## clean W(110), W(CO)6 adsorbed on a full inhibitor layer of butanethiol (bound by BuSH → C4H9S* + ½ H2; 6.1 per nm²), less one molecule per cell,, 1.48 nm² surface unit cell
transition-state theory on r2SCAN+rVV10 results
remark: not checked against measurements; the reference layer relaxed to a lower form; with estimated vibrations
Arrhenius activation energy of molecular desorption at 250 °C: 0.45 eV
log10(A_des / s⁻¹) for molecular desorption at 250 °C: 16.5
150 °C rate constant for desorption as the intact molecule, as log10(k/s⁻¹): 11.2
250 °C rate constant for desorption as the intact molecule, as log10(k/s⁻¹): 12.2
350 °C rate constant for desorption as the intact molecule, as log10(k/s⁻¹): 12.9